## amorphous SiO2 with 4.1 OH per 100 Å² of surface, reaction Mo(CO)6 → Mo(CO)5* + CO at a full inhibitor layer of butylphosphonic acid (bound by BuPO3H2 + OH* → PC4H10O3* + H2O; 3.4 per nm²), 1.45 nm² surface unit cell
optB88-vdW//r2SCAN+rVV10 results
remark: not checked against measurements; from a constrained structure, not a true saddle; one patch of a glass that a learned potential made; the slab has a lower form
transition-state energy referenced to the reactants at infinite separation: 1.47 eV
Ea from the adsorbed state: 2.49 eV
change in transition-state energy on inhibition, inhibited minus uninhibited, most favourable site on each surface: 1.33 eV